tetragonal ordered Ni₃Ga₀.₅Al₀.₅ (P4/mmm, no. 123) / r2SCAN meta-GGA / CIE 1976 lightness: 86 / CIE a*: -2 / CIELAB yellow-blue coordinate b*: 4 / C* (CIELAB color): 5